{"formula": "In2VCl2F2", "sg": "C2/m", "xc": "r2SCAN+U+rVV10", "field gradient Vzz (In) [×10²¹ V/m²]": -5.58, "field gradient's asymmetry (In)": 0.14, "quadrupole coupling size (In) [MHz]": 104, "highest NQR line (In) [MHz]": 17.3, "field gradient Vzz (V) [×10²¹ V/m²]": -2.22, "field gradient's asymmetry (V)": 0.04}
{"formula": "hexagonal YMn3B2", "sg": "P6/mmm", "xc": "r²SCAN", "field gradient Vzz (Y) [×10²¹ V/m²]": 4.84, "field gradient's asymmetry (Y)": 0.00, "field gradient Vzz (Mn) [×10²¹ V/m²]": -5.52, "field gradient's asymmetry (Mn)": 0.26, "quadrupole coupling size (Mn) [MHz]": 44.0, "highest NQR line (Mn) [MHz]": 13.0}
{"formula": "Sc4SiSe2", "sg": "Cmcm", "xc": "r²SCAN", "field gradient Vzz (Si) [×10²¹ V/m²]": 3.24, "field gradient's asymmetry (Si)": 0.57, "field gradient Vzz (Se) [×10²¹ V/m²]": -3.02, "field gradient's asymmetry (Se)": 0.04}
{"formula": "tetragonal Mg2AgGa", "sg": "P4/mmm", "xc": "r²SCAN", "field gradient Vzz (Mg) [×10²¹ V/m²]": -0.19, "field gradient's asymmetry (Mg)": 0.00, "quadrupole coupling size (Mg) [MHz]": 0.915, "highest NQR line (Mg) [MHz]": 0.274, "field gradient Vzz (Ag) [×10²¹ V/m²]": 0.56, "field gradient's asymmetry (Ag)": 0.00}
{"formula": "ScZr2Au", "sg": "P4mm", "xc": "r²SCAN", "field gradient Vzz (Sc) [×10²¹ V/m²]": 0.17, "field gradient's asymmetry (Sc)": 0.00, "quadrupole coupling size (Sc) [MHz]": 0.888, "highest NQR line (Sc) [MHz]": 0.190}
{"formula": "KAu5", "sg": "P6/mmm", "xc": "r²SCAN", "field gradient Vzz (K) [×10²¹ V/m²]": 1.75, "field gradient's asymmetry (K)": 0.00, "quadrupole coupling size (K) [MHz]": 2.56, "highest NQR line (K) [MHz]": 1.28}
{"formula": "orthorhombic MgAgZnGa2", "sg": "Cmcm", "xc": "r²SCAN", "field gradient Vzz (Mg) [×10²¹ V/m²]": 0.95, "field gradient's asymmetry (Mg)": 0.92, "quadrupole coupling size (Mg) [MHz]": 4.57, "highest NQR line (Mg) [MHz]": 1.22, "field gradient Vzz (Ag) [×10²¹ V/m²]": 4.65, "field gradient's asymmetry (Ag)": 0.81}
{"formula": "C9H6BrClS", "sg": "P21/c", "xc": "r2SCAN+rVV10", "field gradient Vzz (S) [×10²¹ V/m²]": 17.3, "field gradient's asymmetry (S)": 0.68, "quadrupole coupling size (S) [MHz]": 29.0, "highest NQR line (S) [MHz]": 15.6, "field gradient Vzz (Br) [×10²¹ V/m²]": 70.4, "field gradient's asymmetry (Br)": 0.01}
{"formula": "tetragonal Li2Pd2Cd2InSn", "sg": "P-4m2", "xc": "r²SCAN", "field gradient Vzz (Li) [×10²¹ V/m²]": -0.01, "field gradient Vzz (In) [×10²¹ V/m²]": -1.09, "field gradient's asymmetry (In)": 0.00, "quadrupole coupling size (In) [MHz]": 20.4, "highest NQR line (In) [MHz]": 3.40}
{"formula": "Zn2(PO4)(OH)", "sg": "P-1", "xc": "r²SCAN", "field gradient Vzz (H) [×10²¹ V/m²]": 3.88, "field gradient's asymmetry (H)": 0.02, "quadrupole coupling size (H) [MHz]": 0.268, "highest NQR line (H) [MHz]": 0.203, "field gradient Vzz (P) [×10²¹ V/m²]": -1.17, "field gradient's asymmetry (P)": 0.31}
{"formula": "Zr3Ru3Ge2B", "sg": "P-62m", "xc": "r²SCAN", "field gradient Vzz (B) [×10²¹ V/m²]": -0.21, "field gradient's asymmetry (B)": 0.00, "quadrupole coupling size (B) [MHz]": 0.208, "highest NQR line (B) [MHz]": 0.104}
{"formula": "monoclinic NiTi4O4(PO4)4", "sg": "P21/c", "xc": "r2SCAN+U", "field gradient Vzz (Ni) [×10²¹ V/m²]": -4.84, "field gradient's asymmetry (Ni)": 0.88, "quadrupole coupling size (Ni) [MHz]": 19.0, "highest NQR line (Ni) [MHz]": 10.6}
{"formula": "tetragonal Cs3Re2SF10", "sg": "I4/mmm", "xc": "r²SCAN", "field gradient Vzz (Re) [×10²¹ V/m²]": -23.2, "field gradient's asymmetry (Re)": 0.00, "quadrupole coupling size (Re) [MHz]": 1090, "highest NQR line (Re) [MHz]": 327, "field gradient Vzz (S) [×10²¹ V/m²]": -4.01, "field gradient's asymmetry (S)": 0.00}
{"formula": "tetragonal Sc2FeGeC", "sg": "P4/mmm", "xc": "r²SCAN", "field gradient Vzz (Ge) [×10²¹ V/m²]": -6.29, "field gradient's asymmetry (Ge)": 0.03, "quadrupole coupling size (Ge) [MHz]": 29.8, "highest NQR line (Ge) [MHz]": 4.97, "field gradient Vzz (C) [×10²¹ V/m²]": -0.79, "field gradient's asymmetry (C)": 0.17}
{"formula": "Y6NiIn2", "sg": "P-62m", "xc": "r²SCAN", "field gradient Vzz (Ni) [×10²¹ V/m²]": 8.14, "field gradient's asymmetry (Ni)": 0.00, "quadrupole coupling size (Ni) [MHz]": 31.9, "highest NQR line (Ni) [MHz]": 15.9, "field gradient Vzz (In) [×10²¹ V/m²]": 17.7, "field gradient's asymmetry (In)": 0.00}
{"formula": "tetragonal Ra4AmO5", "sg": "I4", "xc": "r²SCAN", "field gradient Vzz (Ra) [×10²¹ V/m²]": -16.3, "field gradient's asymmetry (Ra)": 0.55}
{"formula": "Ba3Rh4Cu2", "sg": "C2/m", "xc": "r²SCAN", "field gradient Vzz (Cu) [×10²¹ V/m²]": 4.55, "field gradient's asymmetry (Cu)": 0.68, "quadrupole coupling size (Cu) [MHz]": 24.2, "highest NQR line (Cu) [MHz]": 13.0}
{"formula": "KNaCu2Se2", "sg": "P-3m1", "xc": "r²SCAN", "field gradient Vzz (Se) [×10²¹ V/m²]": -8.76, "field gradient's asymmetry (Se)": 0.00}
{"formula": "orthorhombic Y3Mg2Pd2", "sg": "Cmmm", "xc": "r²SCAN", "field gradient Vzz (Mg) [×10²¹ V/m²]": -0.96, "field gradient's asymmetry (Mg)": 0.30, "quadrupole coupling size (Mg) [MHz]": 4.60, "highest NQR line (Mg) [MHz]": 1.36, "field gradient Vzz (Pd) [×10²¹ V/m²]": 9.46, "field gradient's asymmetry (Pd)": 0.91}
{"formula": "cubic Pb2LuAl3O8", "sg": "Pn-3m", "xc": "r²SCAN", "field gradient Vzz (Al) [×10²¹ V/m²]": -2.05, "field gradient's asymmetry (Al)": 0.73, "quadrupole coupling size (Al) [MHz]": 7.28, "highest NQR line (Al) [MHz]": 2.01}
{"formula": "La3Rh4Ge4", "sg": "I-43m", "xc": "r²SCAN", "field gradient Vzz (Ge) [×10²¹ V/m²]": -12.0, "field gradient's asymmetry (Ge)": 0.00, "quadrupole coupling size (Ge) [MHz]": 56.7, "highest NQR line (Ge) [MHz]": 9.46}
{"formula": "monoclinic SnV4O12", "sg": "C2", "xc": "r²SCAN", "field gradient Vzz (Sn) [×10²¹ V/m²]": -6.61, "field gradient's asymmetry (Sn)": 0.10}
{"formula": "hexagonal CaGdNi2P2", "sg": "P63/mmc", "xc": "r²SCAN", "field gradient Vzz (P) [×10²¹ V/m²]": -0.50, "field gradient's asymmetry (P)": 0.00}
{"formula": "triclinic C18H16BrNO2", "sg": "P-1", "xc": "r2SCAN+rVV10", "field gradient Vzz (N) [×10²¹ V/m²]": 3.39, "field gradient's asymmetry (N)": 0.08, "quadrupole coupling size (N) [MHz]": 1.68, "highest NQR line (N) [MHz]": 1.29, "field gradient Vzz (Br) [×10²¹ V/m²]": 72.8, "field gradient's asymmetry (Br)": 0.12}
{"formula": "triclinic Fe2Pd7Pt2", "sg": "P-1", "xc": "r²SCAN", "field gradient Vzz (Fe) [×10²¹ V/m²]": -1.18, "field gradient's asymmetry (Fe)": 0.69}
{"formula": "monoclinic KYSnSe4", "sg": "P21", "xc": "r2SCAN+rVV10", "field gradient Vzz (Sn) [×10²¹ V/m²]": 6.16, "field gradient's asymmetry (Sn)": 0.77}
{"formula": "tetragonal Pd2Cu5Au", "sg": "I4/mmm", "xc": "r²SCAN", "field gradient Vzz (Pd) [×10²¹ V/m²]": -2.93, "field gradient's asymmetry (Pd)": 0.23, "quadrupole coupling size (Pd) [MHz]": 46.7, "highest NQR line (Pd) [MHz]": 13.9}
{"formula": "orthorhombic Ca2RhP", "sg": "Amm2", "xc": "r²SCAN", "field gradient Vzz (Rh) [×10²¹ V/m²]": -20.0, "field gradient's asymmetry (Rh)": 0.04, "field gradient Vzz (P) [×10²¹ V/m²]": -1.80, "field gradient's asymmetry (P)": 0.02}
{"formula": "orthorhombic La2Zn2Ge3", "sg": "Cmcm", "xc": "r²SCAN", "field gradient Vzz (Zn) [×10²¹ V/m²]": 2.74, "field gradient's asymmetry (Zn)": 0.89, "quadrupole coupling size (Zn) [MHz]": 8.07, "highest NQR line (Zn) [MHz]": 2.18}
{"formula": "monoclinic LiTeO2Cl", "sg": "P21/m", "xc": "r2SCAN+rVV10", "field gradient Vzz (Li) [×10²¹ V/m²]": -0.108, "field gradient's asymmetry (Li)": 0.99, "quadrupole coupling size (Li) [MHz]": 0.105, "highest NQR line (Li) [MHz]": 0.060, "field gradient Vzz (Te) [×10²¹ V/m²]": -62.6, "field gradient's asymmetry (Te)": 0.22}
{"formula": "Y2CuGa3", "sg": "P3m1", "xc": "r²SCAN", "field gradient Vzz (Cu) [×10²¹ V/m²]": 4.58, "field gradient's asymmetry (Cu)": 0.00, "quadrupole coupling size (Cu) [MHz]": 24.3, "highest NQR line (Cu) [MHz]": 12.2}
{"formula": "Hf4SbAs2P", "sg": "P-6m2", "xc": "r²SCAN", "field gradient Vzz (Sb) [×10²¹ V/m²]": -0.79, "field gradient's asymmetry (Sb)": 0.00, "quadrupole coupling size (Sb) [MHz]": 10.4, "highest NQR line (Sb) [MHz]": 3.11, "field gradient Vzz (As) [×10²¹ V/m²]": 2.34, "field gradient's asymmetry (As)": 0.00}